Calculated properties

formula	space group	method	remark	E_f [eV/atom]
Ba2Sr6Ca	C2/m	r2SCAN+SOC	doubtful: it includes the strain energy of another functional's geometry	0.02